{"compound": "PdNi2", "space_group": "Immm, orthorhombic", "system": "(100) surface, 6.5 Å film", "method": "GGA-PBEsol", "surface energy [J/m2]": 2.28}
{"compound": "La2Zn4SnGe3", "space_group": "C222, orthorhombic", "method": "HSE", "density of states within about 0.4 eV of the Fermi level [states/eV per atom]": 0.308}
{"compound": "VMo11", "space_group": "Immm", "method": "HSEsol", "calculated band gap [eV]": 0.00}
{"compound": "wolframite-type indium vanadate", "system": "titanium substituting for indium (Ti_In), 1 in 4", "method": "HSE", "calculated widest gap near the Fermi level [eV]": 2.095, "calculated gap between filled and empty levels [eV]": 2.095, "net spin moment of the cell [μB]": 1, "largest spin moment on one atom [μB]": 0.811}
{"compound": "Sc3Cu2Zn", "space_group": "P-3m1, trigonal", "system": "neutral vacancy on the scandium sublattice (VSc) (next to 4 Cu and 4 Zn), 36-atom cell, from the pure elements", "method": "GGA-PBEsol", "defect formation energy [eV]": 2.15}
{"compound": "4H(a)-tantalum diselenide", "system": "cadmium substituting for tantalum (CdTa) (site 3 of 3), 1 in 12", "method": "HSE06+D3(BJ)", "density of states within about 0.4 eV of the Fermi level [states/eV per atom]": 0.482}
{"compound": "Fe5Ga3", "space_group": "Cmmm, orthorhombic", "method": "GGA-PBEsol", "bulk modulus [GPa]": 170}
{"compound": "TeS", "space_group": "C2, monoclinic", "method": "r2SCAN+D3(BJ)", "volume [Å³/atom]": 29.0}
{"compound": "Zn2SnSi2O8", "space_group": "C2/m, monoclinic", "system": "neutral antisite zinc on the silicon sublattice (ZnSi), 26-atom cell", "method": "r²SCAN", "remark": "doubtful: the moment doesn't fit the electron count, so bands are partly filled on this k-mesh", "net spin moment of the cell [μB]": 1.5, "largest spin moment on one atom [μB]": 0.265}
{"compound": "MnFe", "space_group": "P-6m2, hexagonal", "method": "N12", "calculated band gap [eV]": 0.00}
{"compound": "BiGaO3", "space_group": "Pcca, orthorhombic", "system": "zinc substituting for bismuth (ZnBi), 1 in 8", "method": "HSE", "remark": "doubtful: it includes the strain energy of another functional's geometry", "substitution energy [eV]": 1.54}
{"compound": "Hf3Rh2In3", "space_group": "P31m, trigonal", "system": "tin substituting for indium (SnIn), 1 in 18", "method": "GGA-PBEsol", "density of states within about 0.4 eV of the Fermi level [states/eV per atom]": 0.451}
{"compound": "La2AgSn2", "space_group": "P4/mbm, tetragonal", "system": "(100) surface, 7.6 Å film", "method": "r²SCAN", "mean distance to the nearest neighbour [Å]": 3.089, "distance between the film's outermost nuclei [Å]": 6.708, "shortest distance between two atoms [Å]": 2.927}
{"compound": "two-layer pseudowollastonite (calcium metasilicate)", "space_group": "C2/c, monoclinic", "system": "tantalum substituting for calcium (TaCa) (site 2 of 2), 1 in 6", "method": "WC", "net spin moment of the cell [μB]": 2.998, "largest spin moment on one atom [μB]": 2.205}
{"compound": "CoAsO4", "space_group": "Imma, orthorhombic", "method": "PET-OMat-S (machine-learned potential)", "remark": "without LO-TO splitting", "top optical phonon [cm-1]": 658}
{"compound": "Ni6SnTeSe", "space_group": "I4mm", "method": "GGA-PBEsol", "lowest optical phonon at the zone centre (negative if imaginary) [cm⁻¹]": 74.81}
{"compound": "MoRh6Ge", "space_group": "P4/mmm, tetragonal", "method": "GGA-PBEsol", "density of states within about 0.4 eV of the Fermi level [states/eV per atom]": 0.697}
{"compound": "Zn7S4Se3", "space_group": "R3m, rhombohedral", "system": "phosphorus substituting for sulfur (PS) (site 1 of 4), 25% P", "method": "r²SCAN", "lattice constant a [Å]": 3.867, "lattice constant c [Å]": 67.88, "mean distance from the doped site to its 4 nearest neighbours [Å]": 2.376, "change in volume per atom [%]": 0.155}
{"compound": "perovskite YGaO3", "space_group": "Pnma", "system": "Ge substituting for O (4-fold site), 1 in 24", "method": "HSE", "substitution energy [eV]": 9.87}
{"compound": "L1₁-ordered PtCu", "system": "lead substituting for platinum (PbPt), 1 in 16", "method": "r²SCAN", "substitution energy [eV]": 1.53}
{"compound": "InAl3P3Sb", "space_group": "R3m", "system": "(11-20) surface, 4.1 Å film", "method": "HSE", "calculated band gap [eV]": 2.61}
{"compound": "BaNiSnGe2", "space_group": "I4mm", "system": "(100) surface, 4.6 Å film", "method": "BEEF-vdW", "density of states within about 0.2 eV of the Fermi level [states/eV per atom]": 0.692}
{"compound": "Sc5Ge3", "space_group": "P6_3/mcm, hexagonal", "system": "antimony substituting for scandium (SbSc) (8-fold site), 1 in 20", "method": "r²SCAN", "substitution energy [eV]": 2.49}
{"compound": "V5Si", "space_group": "Cmmm, orthorhombic", "system": "(100) surface, 4.1 Å film", "method": "MVS", "density of states within about 0.2 eV of the Fermi level [states/eV per atom]": 1.213}
{"compound": "La2PTe", "space_group": "R-3m, rhombohedral", "system": "neutral hydrogen interstitial defect (H_i), 28-atom cell", "method": "r2SCAN+SOC", "density of states within about 0.4 eV of the Fermi level [states/eV per atom]": 0.371}
{"compound": "SnGeSSe", "space_group": "P21/m", "system": "sheet, 2 layers", "method": "DFT-LDA", "calculated smallest direct gap [eV]": 1.124}
{"compound": "InGaTe3", "space_group": "P2_1/c, monoclinic", "system": "(001) surface, 16.6 Å film", "method": "GGA-PBEsol", "electron affinity [eV]": 4.40}
{"compound": "Y2GaSi2", "space_group": "Immm, orthorhombic", "method": "PET-OMAD-S (machine-learned potential)", "shear modulus (Hill average) [GPa]": 46.80, "Young's modulus (Hill average) [GPa]": 117.8, "Poisson's ratio (Hill average)": 0.258, "longitudinal speed of sound in a polycrystal [km/s]": 5.313, "transverse speed of sound in a polycrystal [km/s]": 3.033, "elastic Debye temperature [K]": 370.8}
{"compound": "LaAuS2", "space_group": "Pmma, orthorhombic", "system": "(001) surface, 11.5 Å film", "method": "HISS", "calculated smallest direct gap [eV]": 1.863}
{"compound": "Ag3Ga2", "space_group": "R-3", "method": "DFT-LDA", "remark": "doubtful: it includes the strain energy of another functional's geometry", "energy of formation [eV/atom]": 0.04}
{"compound": "BaV2P4O14", "space_group": "P-1, triclinic", "method": "r²SCAN", "largest spin moment on one atom [μB]": 1.638}
{"compound": "Rb2NiCl5", "space_group": "I4mm, tetragonal", "system": "(100) surface, 10.5 Å film", "method": "HSE", "largest spin moment on one atom [μB]": 0.985}